Simulation summary

underdense amorphous InGaZnO<sub>4</sub> of density 5.24 g/cm³, In atom (bonded to 5 O at 2.07 to 2.14 Å), defect-free, quenched sample 4 / LAK on r²SCAN geometries (remark: such values missed their lab check, which had only other elements; a learned potential made the glass) / ¹¹⁵In NQCC (C_Q) 148 MHz
gaseous RuF(OH), name: fluoro(hydroxo)ruthenium / ωB97M-V//ωB97X-D3(BJ) (remark: not checked against measurements) / vertical IE 9.77 eV / vertical EA 1.64 eV / adiabatic electron affinity EA_ad 1.78 eV / VDE (anion) 1.89 eV
Ir-Al compound IrAl (No. 221), suspended (110)-oriented film, 1.06 nm in thickness,, 5 atomic layers, 300 K, current along [1-10] / PBEsol on rescaled r²SCAN geometries (remark: not checked against measurements) / G<sub>ball</sub>/W (ΔE<sub>F</sub> = -0.2 eV) 7.35 G₀/nm / G<sub>ball</sub>/W (ΔE<sub>F</sub> = -0.1 eV) 7.33 G₀/nm / G<sub>ball</sub>/W (ΔE<sub>F</sub> = +0.1 eV) 7.04 G₀/nm / G<sub>ball</sub>/W (ΔE<sub>F</sub> = +0.2 eV) 6.29 G₀/nm
hydroxyl-terminated monoclinic HfO<sub>2</sub>(-111) with 2.3 terminal and 2.3 bridged OH per nm², band of the rock of CH3 bonded to N (the highest in wavenumber of 3 such; one mode per cell) at the reacting site after the step O-H* + SiMe2(NMe2)2 → O-SiMe2(NMe2)* + HNMe2, 1.3 nm² cell / DFT-PBEsol (remark: not checked against measurements; the product may have lower forms) / infrared intensity per cell for polarization perpendicular to the surface 3.1 km/mol
4H-SiC (P63mc), N on C's site next to a vacancy of C, 4H polytype, charge 0, spin 1/2, on the hexagonal site of C and the quasi-cubic site of C, about Cs symmetry, nucleus: Si with 3 C at 1.88 to 1.92 Å and 1 Si at 2.63 Å, with the most spin, mean of 2 alike / PBEsol on HSE06 geometries / ∫(ρ↑ − ρ↓) dV over the atom's Voronoi cell 0.200 electrons
clean Si(111)-2×2 with adatoms, band of the symmetric B-H stretch of BH2 bonded to Si (one mode per cell) at the reacting site after the step BH3(g) → BH2* + H* (at an adatom and the nearest rest atom (bare Si and bare Si)), 1.5 nm² cell / r²SCAN+rVV10 (remark: not checked against measurements; this method's intensities are noisy on Si and Ge, and weak ones by twofold or more; the product may have lower forms) / infrared intensity per cell for polarization perpendicular to the surface 17 km/mol
surface reaction SiH<sub>4</sub>(ads) + F(ads) → SiH<sub>3</sub>(ads) + HF(ads) on Mo(111) / rev-vdW-DF2 (remark: not checked against measurements) / reaction energy for separately adsorbed reactants and products -0.30 eV
RhSi (rhodium silicide) (No. 62), substitutional Si on the Rh sublattice paired with a single Rh vacancy / r²SCAN + transition-state theory with r²SCAN vibrations (remark: this method missed its lab check on diffusion in compounds; a lower path may exist) / base-10 logarithm of the c-axis defect diffusivity in cm²/s at 300 °C -26.0
low quartz (silicon dioxide), N–Ga defect pair (N<sub>O</sub>–Ga<sub>Si</sub>), charge -1, C1 symmetry, atom: the defect's N, with 1 Si and 1 Ga as neighbours / DFT (r2SCAN) / largest wavenumber from the one-atom partial Hessian (rest of the lattice frozen) 881 1/cm / Einstein wavenumber along the intermediate principal axis (all other atoms fixed) 463 1/cm / lowest vibrational wavenumber from the single-atom partial Hessian (all other atoms frozen) 275 1/cm
Ru (ruthenium metal) (No. 194), unsupported nanowire of diameter 0.94 nm with its axis along [2-1-10], made, 14 atoms per repeat, 300 K, current along the wire / DFT (r2SCAN) (remark: not checked against measurements; magnetic here, unlike the bulk, perhaps spuriously; functionals differ widely on its moments; its moments gain little, and may vanish with more k-points) / ballistic Landauer conductance 14.1 G₀ / area-specific ballistic conductance G<sub>bal</sub>/A 1.56 ×10¹⁵ S/m² / Sharvin conductance per unit area relative to the bulk value 1.07 / bulk-normalized conductivity (CRTA, same τ as bulk) 0.688 / G↑/(G↑ + G↓) in the ballistic limit (↑ = majority spin) 48 %
an isolated pair of neutral Si and Br atoms, lowest electronic state found, spin-unrestricted / scalar-relativistic r²SCAN / expectation value of the S² operator with the atoms 1.8 Å apart 0.76 / expectation value of the S² operator with the atoms 2 Å apart 0.76
the aqueous equilibrium [In(C4H5O6)(H2O)5]²⁺ ⇌ [In(C4H4O6)(H2O)4]⁺ + H2O + H⁺, ligand, in any protonation state: L-tartrate / r²SCAN-D4/SMD//B3LYP-D4 with no outer waters and a literature proton hydration energy (remark: the same calculation in ωB97M-V/SMD missed its lab check; the method's mean absolute error on like measurements is 4.0 log units) / acid dissociation exponent at 25 °C -1.6